| Crystal | Symmetry | System | lab value | Functional | Remark | Electron band mass [m_e] |
|---|---|---|---|---|---|---|
| Cs3ZnBr5 | I4/mcm | - | - | LDA | - | 0.35 |
| Cd4PTe2Br | Pmm2 | +2.4% uniaxial strain along [100] | - | GLLB-SC | - | 0.11 |
| RbLiCu2Te2 | P-3m1 | - | - | PBEsol | doubtful | 0.13 |
| ZnSiS3 | R3c | - | - | PBE | - | 0.15 |
| Ba3ZrTi2O9 | Pmm2 | -1% axial strain in the [001] direction | - | PBEsol | - | 0.71 |
| B5P3As2 | R3m | +2% isotropic strain within the (0001) plane | - | GFN1-xTB (tight binding) | - | 0.45 |
| ScGaN2 | P3m1 | - | - | PBEsol | - | 0.21 |
| titanium dioxide | P3_221 | +1.5% isotropic strain within the (0001) plane | unstrained TiO2 (anatase, I41/amd): electron mass 1 m_e (smallest effective mass, slightly oxygen-deficient) | r²SCAN | - | 1.20 |
| Al2Ga2P3As | Pm | - | - | LDA | doubtful | 0.30 |
| InGa2Al3P6 | Pm | +0.5% isotropic strain within the (010) plane | - | GLLB-SC | doubtful | 0.41 |
| Mg2Zn3SeTe4 | R3m | - | - | PBE | - | 0.11 |
| Zn2TiSnO6 | C2/m | - | - | PBE | - | 0.40 |
| potassium hexachlorostannate | Fm-3m | +2.4% axial strain in the [110] direction | - | PBE | - | 0.40 |
| maricite sodium manganese phosphate | Pnma | -1% isotropic strain within the (100) plane | - | PBEsol | not the ground state | 1.21 |
| bulk Janus 3R-MoSSe | - | - | - | LDA | - | 0.57 |
| WMoSe4 | P-6m2 | +1% isotropic strain within the (0001) plane | - | GFN1-xTB (tight binding) | - | 0.99 |
| Sn4Se3Te | Pm | - | - | LDA | - | 0.20 |
| wurtzite copper(I) chloride | P6_3mc | +1.6% strain along [1-100], no Poisson relaxation | unstrained CuCl (F-43m): electron mass 0.41 m_e | LDA | - | 0.18 |
| CdB2ZrO6 | R-3 | +1% isotropic strain within the (0001) plane | - | rVV10 | - | 0.63 |
| ScAl7N8 | Cm | - | - | PBEsol | doubtful | 0.32 |
| Li2MnV3O8 | R3m | -1.5% axial strain in the [0001] direction | - | PBE | doubtful: the gap is so narrow that the bands may be inverted | 1.65 |
| In3GaP4 | Pmm2 | ε_biax = +3% in the (001) plane, all other strains zero | - | PBEsol | - | 0.04 |
| orthorhombic tridymite (silica) | C222_1 | +4.5% strain along [010], no Poisson relaxation | SiO2 (amorphous): electron mass 0.5 m_e (film, tunnelling effective mass, thermally grown thin oxide, Fowler-Nordheim tunnelling) | r²SCAN | - | 0.56 |
| Mo2SSe3 | - | two-dimensional structure | - | RPBE | - | 0.59 |
| disilicon dinitride oxide | Cmc2_1 | - | - | WC | - | 0.51 |
| NaLaHfSnO6 | I-4 | -0.8% axial strain in the [110] direction | - | MS2 | - | 0.64 |
| WMoTe4 | - | two-dimensional structure | - | PBE+rVV10L | doubtful | 0.50 |
| La2PbS4 | I-42d | - | - | SCAN | - | 0.50 |
| Zn2SSe | P3m1 | +2% isotropic strain within the (11-20) plane | - | r²SCAN | - | 0.16 |
| Sr2PbHfO6 | Fm-3m | - | - | PBEsol | - | 0.32 |
| LaSbO4 | Cmc21 | - | - | LDA | - | 0.55 |
| zinc-blende AlP | F-43m | on the lattice of GaP | - | PBE | - | 0.31 |